{"compound": "chromium titanium fluoride (CrTiF7)", "space_group": "Imma, no. 74", "method": "r²SCAN+U", "maximal altermagnetic spin-splitting energy [eV]": 0.07, "average altermagnetic (AM) splitting of opposite-spin bands [eV]": 0.012, "energy gain of the most stable altermagnetic configuration over the lowest non-altermagnetic one [meV per magnetic atom]": 0.0}
{"compound": "CuFeO(PO4)", "space_group": "C2/c, no. 15", "method": "r²SCAN+rVV10", "maximal altermagnetic spin-splitting energy [eV]": 0.31, "average altermagnetic (AM) splitting of opposite-spin bands [eV]": 0.070, "energy gain of the most stable altermagnetic configuration over the lowest non-altermagnetic one [meV per magnetic atom]": 17.9}